Simulation summary

Task: estimate the r²SCAN result for Ga3Ru on top of HfO2 (remark: a learned potential made the glass; this method failed a lab check: effective work function on HfO₂).
Answer: effective work function 3.94 eV

Q: What does r²SCAN give for Ni3Hf on top of HfO2 (remark: a learned potential made the glass; this method failed a lab check: effective work function on HfO₂)?
A: The effective work function is 3.94 eV.

Q: What does r²SCAN give for NiZr on top of Al2O3 (remark: a learned potential made the glass; this method failed a lab check: effective work function on HfO₂)?
A: The effective work function is 3.75 eV.

Q: What does r²SCAN give for AuW on amorphous SiO2 (remark: a learned potential made the glass)?
A: The effective work function is 4.35 eV, the work function of the parted electrode is 4.59 eV and the unrelaxed work of separation is 0.142 J/m².

Q: What does r²SCAN give for WSi on amorphous ZrO2 (remark: a learned potential made the glass; this method failed a lab check: effective work function on HfO₂)?
A: The effective work function is 4.09 eV.

Task: estimate the r²SCAN result for MoRe on top of Al2O3 (remark: a learned potential made the glass; this method failed a lab check: effective work function on HfO₂).
Answer: effective work function 4.10 eV

Task: estimate the r²SCAN result for Mo3Ir on top of SiO2 (remark: a learned potential made the glass).
Answer: effective work function 4.27 eV, work function of the parted electrode 4.20 eV and unrelaxed work of separation 1.65 J/m²

Q: What does r²SCAN give for CuTl on top of HfO2 (remark: a learned potential made the glass; this method failed a lab check: effective work function on HfO₂)?
A: The effective work function is 3.95 eV.

Q: What does r²SCAN give for AlLu on top of ZrO2 (remark: a learned potential made the glass; this method failed a lab check: effective work function on HfO₂)?
A: The effective work function is 3.58 eV.

Task: estimate the r²SCAN result for AlCd on top of Al2O3 (remark: a learned potential made the glass; this method failed a lab check: effective work function on HfO₂).
Answer: effective work function 3.68 eV

Task: estimate the r²SCAN result for Zr3Mo on amorphous HfO2 (remark: a learned potential made the glass; this method failed a lab check: effective work function on HfO₂).
Answer: effective work function 3.53 eV

Task: estimate the r²SCAN result for W3Tc on top of HfO2 (remark: a learned potential made the glass; this method failed a lab check: effective work function on HfO₂).
Answer: effective work function 3.97 eV

Task: estimate the r²SCAN result for TiSi on top of ZrO2 (remark: a learned potential made the glass; this method failed a lab check: effective work function on HfO₂).
Answer: effective work function 3.88 eV

Q: What does r²SCAN give for Zn3Ti on top of HfO2 (remark: a learned potential made the glass; this method failed a lab check: effective work function on HfO₂)?
A: The effective work function is 3.72 eV.

Q: What does r²SCAN give for BaNb on top of ZrO2 (remark: a learned potential made the glass; this method failed a lab check: effective work function on HfO₂)?
A: The effective work function is 3.54 eV.

Q: What does r²SCAN give for Ta3Tl on amorphous Al2O3 (remark: a learned potential made the glass; this method failed a lab check: effective work function on HfO₂)?
A: The effective work function is 3.97 eV.